Simulation summary

Within DFT (r2SCAN), HfCoRhZn in F-43m, cubic is found to have a volume dependence of the magnetic moment, ∂ln m/∂ln V of 4.57 and a B of 163 GPa.

NaSrCeBr6 in P-31c, trigonal was studied in r2SCAN+U, where its magnetization equals 0.036 T.

Within hybrid DFT (HSE06), RbNiUSe3 in Cmcm is found to have a calculated minimum direct band gap of 1.62 eV.

Within r2SCAN+U, SrIn2UBr8 in P-1, triclinic is found to have a principal component of the electric field gradient at the strontium site of 4.55 ×10²¹ V/m², an asymmetry parameter η of the Sr EFG tensor of 0.91, an abs(CQ) for Sr of 33.5 MHz, a highest ν_NQR(Sr) of 5.20 MHz, a principal component of the electric field gradient at the indium site of 7.23 ×10²¹ V/m² and an asymmetry parameter η of the In EFG tensor of 0.71.

Within DFT (r2SCAN), La2YIn in I4/mmm, tetragonal is found to have a volume of 31.3 Å³/atom.

Within DFT (r2SCAN), Bi6Ti3MoO18 in P1 is found to have an elastic stiffness C44 of 54.1 GPa, an elastic stiffness C55 of 63.7 GPa, an elastic stiffness C66 of 36.6 GPa, an elastic stiffness C14 of 4.9 GPa, an elastic stiffness C15 of -0.8 GPa and an elastic stiffness C16 of 0.5 GPa.

Within DFT (r2SCAN), Co2AlSi2 in P-3m1 is found to have a N(EF) of 0.28 per eV per atom.

Within DFT (r2SCAN), RbC8 in Fddd, orthorhombic is found to have an absorptive part of the interband relative permittivity at 0.5 eV of 15, an absorptive part of the interband relative permittivity at 0.75 eV of 8.4, an absorptive part of the interband relative permittivity at 1 eV of 2.3, an absorptive part of the interband relative permittivity at 1.25 eV of 1.2, an absorptive part of the interband relative permittivity at 1.5 eV of 0.70 and an absorptive part of the interband relative permittivity at 2 eV of 0.36.

Y3InO6 in R-3 was studied in DFT (r2SCAN), where its K/μ equals 2.48, its longitudinal sound velocity equals 6.55 km/s, its transverse acoustic velocity equals 3.35 km/s, its average acoustic velocity equals 3.76 km/s, its TD equals 459 K and its lower limit of lattice thermal conductivity equals 1.2 W/mK.

Within DFT (r2SCAN), LaAgZnGe2 in I-4m2, tetragonal is found to have a plasma energy ħω_p of 4.27 eV, a root mean square (RMS) electron velocity on the Fermi surface of 5.36 ×10⁵ m/s, a resistivity–mean free path product (ρλ) of 16.3 ×10⁻¹⁶ Ω m², a minimum plasma energy ħω_p of 3.85 eV, a maximum Drude plasma frequency of 5.00 eV and a resistivity scaling figure of merit ρλ for the best axis of 11.4 ×10⁻¹⁶ Ω m².

MgNb4O10 in P1 was studied in DFT (r2SCAN), where its energy separation between the two highest valence bands equals 2.70 eV.

Within DFT (r2SCAN), NdCoSb2 in P4/nmm, tetragonal is found to have an avg. Bader charge (Nd) of 1.52 e, an avg. Bader charge (Co) of -0.23 e and an avg. Bader charge (Sb) of -0.65 e.

Zr2Rh2Zn in Immm, orthorhombic was studied in DFT (r2SCAN), where its ε′(633 nm) equals 2.0 and its imaginary part of the dielectric function at 633 nm equals 18.

Zn4MnTe5 in P3m1, trigonal was studied in r2SCAN+rVV10, where its energy above the convex hull equals 16 meV atom⁻¹, its cohesive energy Ec equals 2.80 eV atom⁻¹, its theoretical density equals 5.53 g/cm³ and its spin-orbit-corrected formation energy per atom equals -0.516 eV atom⁻¹.

Zr2Nb in P4/nmm, tetragonal was studied in DFT (r2SCAN), where its plasma energy ħω_p equals 5.12 eV, its root mean square (RMS) electron velocity on the Fermi surface equals 3.91 ×10⁵ m/s, its resistivity–mean free path product (ρλ) equals 7.84 ×10⁻¹⁶ Ω m², its minimum plasma energy ħω_p equals 3.53 eV, its maximum Drude plasma frequency equals 5.75 eV and its resistivity scaling figure of merit ρλ for the best axis equals 6.13 ×10⁻¹⁶ Ω m².

TiPd2Zn in I4/mmm, tetragonal was studied in DFT (r2SCAN), where its avg. Bader charge (Ti) equals 1.49 e, its avg. Bader charge (Pd) equals -0.81 e and its avg. Bader charge (Zn) equals 0.13 e.

Within DFT (r2SCAN), Y2CuAu3 in P4mm, tetragonal is found to have an unscreened Drude plasma energy of 4.56 eV, an unscreened plasma energy (minimum over polarisation directions) of 4.37 eV, a ħω of the lowest plasmon of 11.07 eV, a negative of the ratio of the real to the imaginary part of the permittivity at 633 nm of 0.09, a solar energy absorption of an opaque layer of 48 % and a visible transmittance T_vis at a film thickness of 10 nm of 29 %.

YRh6Ga5 in Cmmm was studied in DFT (r2SCAN), where its absorptive part of the interband relative permittivity at 3 eV equals 15 and its absorptive part of the interband relative permittivity at 5 eV equals 8.9.

Nb2V3Cr in R-3m, rhombohedral was studied in DFT (r2SCAN), where its volume equals 14.8 Å³/atom.

Within DFT (r2SCAN), CeP6N12H4 in Fmm2, orthorhombic is found to have a N–H nearest-neighbor distance of 1.02 angstrom, a P–N nearest-neighbor distance of 1.59 angstrom and a Ce–N nearest-neighbor distance of 2.62 angstrom.

Cs9AlO4 in I4/mcm, tetragonal was studied in r2SCAN+rVV10, where its E_form equals -1.38 eV atom⁻¹.

C5H8NO4Tl in P21, monoclinic was studied in r2SCAN+rVV10, where its shear modulus equals 9.1 GPa, its Young's modulus equals 23.9 GPa, its Poisson ratio (ν) equals 0.31, its theoretical density equals 3.21 g/cm³, its B equals 20.1 GPa and its universal anisotropy index (5G_V/GR + KV/KR − 6) equals 1.7.

Au6ZnGa2 in C2/m, monoclinic was studied in DFT (r2SCAN), where its Au 5d contribution to N(EF) in states per eV per Au atom equals 0.083, its Zn 3d contribution to N(EF) in states per eV per Zn atom equals 0.007, its Ga 4s contribution to N(EF) in states per eV per Ga atom equals 0.13 and its Ga 4p contribution to N(EF) in states per eV per Ga atom equals 0.33.

Within DFT (r2SCAN), Ru2HfIn in Fm-3m, cubic is found to have a shear modulus of 86.7 GPa, a Young's modulus of 227 GPa, a Poisson ratio (ν) of 0.31, a theoretical density of 12.4 g/cm³, a B of 199 GPa and a universal anisotropy index (5G_V/GR + KV/KR − 6) of 0.13.

Within r2SCAN+rVV10, CaLaY2Sb4 in P2/m, monoclinic is found to have a reflection dip wavelength λ_dip of 460 nm and a reflectivity at the dip of 28 %.

Within r2SCAN+rVV10, (C8H6O4)(C4H4N2) in P-1, triclinic is found to have an energy separation between the two highest valence bands of 0.43 eV.

Within DFT (r2SCAN), SrV3O9 in C2221 is found to have an E_form of -2.49 eV atom⁻¹.

Within r2SCAN+U, Cr3O4 in I41/amd, tetragonal is found to have a largest on-site spin moment (sphere-integrated) of 3.02 μB, a mean spin splitting ⟨ΔEs⟩ of the filled bands (topmost 1 eV) of 0.031 eV, an average spin splitting within 1 eV above the conduction band minimum of 0.054 eV and a min E(other magnetic orders) − min E(altermagnetic orders) of 5.4 meV per magnetic atom.

Within r2SCAN+rVV10, CdSb2S3Br2 in C2/m, monoclinic is found to have a S 3p-band center vs. VBM (occupied states) of -2.47 eV, a 4p-projected electron count per Br site in the occupied bands of 5.6 and a Br 4p-band center vs. VBM (occupied states) of -2.28 eV.

Pu2OSeBr2 in Pmc21, orthorhombic was studied in r2SCAN+rVV10, where its magnetization equals 0.73 T.

La2PdPt3Sn2 in P3m1, trigonal was studied in DFT (r2SCAN), where its ρλ along the worst axis equals 20.6 ×10⁻¹⁶ Ω m².

Within DFT (r2SCAN), Ca2MgPd4Si3 in P-4m2, tetragonal is found to have an absorptive part of the interband relative permittivity at 3 eV of 6.0 and an absorptive part of the interband relative permittivity at 5 eV of 5.2.